monoclinic Cu2HgGeTe4 [C2, #5] | hybrid DFT (HSE06) | theoretical electronic band gap: 0.37 eV